Simulation summary

r2SCAN+rVV10 gives PbGe2Si2 [R3m, no. 160] (remark: doubtful: it includes the strain energy of another functional's geometry) a formation energy of 0.2 eV per atom.
SevenNet-l3i5+D3(BJ) (machine-learned potential) gives Ca2CdI2Br4 [C2/m, no. 12] a formation energy of -1.8 eV per atom.